DFT results

| compound | system | theory | remark | out-of-plane polar cation–anion displacement in cation layer 2 [angstrom] | out-of-plane polar cation–anion displacement in cation layer 3 [angstrom] | out-of-plane polar cation–anion displacement in cation layer 4 [angstrom] | out-of-plane polar cation–anion displacement in cation layer 5 [angstrom] | out-of-plane polar cation–anion displacement in cation layer 6 [angstrom] | out-of-plane polar cation–anion displacement in cation layer 7 [angstrom] |
|---|---|---|---|---|---|---|---|---|---|
| MFM capacitor at V = 0 (film: Pca21 ZrO2 (001), both electrodes: TiN (111) with Ti termination) | 8 cation planes thick, rock-salt TiN strained to fit the film, abrupt single-domain model, polarization counted from cubic fluorite, with 1/2 O removed and 1/2 F added for each outermost cation at its top interface, polarized toward the top interface, planes counted from the interface that the polarization points away from | r2SCAN+rVV10 | not checked against measurements | 0.26 | 0.27 | 0.27 | 0.28 | 0.27 | 0.26 |
| a shorted capacitor of polar (Pca21) HfO2 (001) between W(110) electrodes | 8 cation planes thick, bcc W strained to fit the film, abrupt single-domain model, polarization counted from cubic fluorite, with 1/2 O removed for each outermost cation at its top interface, polarized toward the top interface, planes counted from the interface that the polarization points away from | r2SCAN+rVV10 | not checked against measurements | 0.26 | 0.27 | 0.28 | 0.28 | 0.28 | 0.28 |
| MFM capacitor at V = 0 (film: Pca21 Hf0.5Zr0.5O2 (001), both electrodes: TiN (111) with Ti termination) | 8 cation planes thick, ordered alloy, rock-salt TiN strained to fit the film, abrupt single-domain model, polarization counted from cubic fluorite, with Mo in place of the metal of the electrode's first plane at its top interface, polarized away from the top interface, planes counted from the interface that the polarization points away from | r2SCAN+rVV10 | not checked against measurements; the film became distorted at an interface | 0.23 | 0.24 | 0.24 | 0.24 | 0.24 | 0.16 |
| a shorted capacitor of polar (Pca21) Hf0.5Zr0.5O2 (001) between W(110) electrodes | 8 cation planes thick, ordered alloy, bcc W strained to fit the film, abrupt single-domain model, polarization counted from cubic fluorite, with Ru in place of the metal of the electrode's first plane at its top interface, polarized away from the top interface, planes counted from the interface that the polarization points away from | r2SCAN+rVV10 | not checked against measurements | 0.28 | 0.29 | 0.29 | 0.30 | 0.30 | 0.30 |